Simulation summary

Q: What does DFT (r2SCAN) give for ordered Ta₀.₂₅Nb₀.₇₅C (010) (space group Cmmm)?
A: The specific surface energy is 1.54 J/m².

Q: What does DFT (r2SCAN) give for Mn₂Pd₄InSn (0001) (space group R3̄m)?
A: The specific surface energy is 1.34 J/m².

Task: estimate the DFT (r2SCAN) result for the (10-10) surface of Zr5ZnSn3 (space group P63/mcm).
Answer: specific surface energy 1.44 J/m²

Task: estimate the DFT (r2SCAN) result for Na₂SnSe₃ (102̄) (space group P2₁/c) (remark: perhaps lowered by a distortion).
Answer: specific surface energy 0.26 J/m²

Task: estimate the DFT (r2SCAN) result for SmMgCo (010) (space group Cmcm).
Answer: specific surface energy 0.82 J/m²

Task: estimate the r2SCAN+rVV10 result for Zn₄BeS₅ (101) (space group I4̄m2).
Answer: specific surface energy 0.81 J/m²

Task: estimate the DFT (r2SCAN) result for PbCu₂HgSeS₃ (111̄) (space group Cm) (remark: perhaps lowered by a distortion).
Answer: specific surface energy 0.28 J/m²

Q: What does r2SCAN+rVV10 give for pyrite-type RhTe₂ (100)?
A: The specific surface energy is 0.67 J/m².

Task: estimate the r2SCAN+rVV10 result for AlSb₁₅Br₄₈ (130) (space group Cm).
Answer: specific surface energy 0.16 J/m²

Task: estimate the r2SCAN+rVV10 result for CsNbN₂ (100) (space group Fd3̄m).
Answer: specific surface energy 1.52 J/m²

Q: What does DFT (r2SCAN) give for the (110) surface of Al31SbN32 (space group P-43m)?
A: The specific surface energy is 2.06 J/m².

Q: What does r2SCAN+rVV10 give for Ca₂ZnAsN (001) (space group P4/mmm)?
A: The specific surface energy is 1.16 J/m².

Task: estimate the DFT (r2SCAN) result for the (112) surface of HfNb2Mo (space group Immm).
Answer: specific surface energy 2.23 J/m²

Q: What does r2SCAN+U give for Mn₃WO₆ (123̄2) (space group R3̄)?
A: The specific surface energy is 0.94 J/m².

Q: What does DFT (r2SCAN) give for CsKSnS₃ (201̄) (space group C2/m)?
A: The specific surface energy is 0.19 J/m².

Q: What does DFT (r2SCAN) give for MgInGaTe₄ (103) (space group I4̄)?
A: The specific surface energy is 0.41 J/m².

Q: What does DFT (r2SCAN) give for the (03-32) surface of NaCaAlF6 (space group P321)?
A: The specific surface energy is 0.67 J/m².

Q: What does r2SCAN+rVV10 give for Sc₂OsZn (331) (space group Fm3̄m)?
A: The specific surface energy is 1.93 J/m².

Task: estimate the DFT (r2SCAN) result for the (210) surface of DyPdSn (space group Pnma).
Answer: specific surface energy 1.19 J/m²

Task: estimate the DFT (r2SCAN) result for hexagonal Pd₂Si (202̄1).
Answer: specific surface energy 1.52 J/m²

Task: estimate the DFT (r2SCAN) result for HfMo₂ (101̄2) (space group P6₃/mmc).
Answer: specific surface energy 2.97 J/m²

Q: What does DFT (r2SCAN) give for the (114) surface of Nb12InSn3 (space group Pmmm)?
A: The specific surface energy is 1.95 J/m².

Task: estimate the DFT (r2SCAN) result for HoGeSi (061) (space group Cmcm).
Answer: specific surface energy 0.86 J/m²

Q: What does r2SCAN+rVV10 give for LuRh₃C (111) (space group Pm3̄m)?
A: The specific surface energy is 2.31 J/m².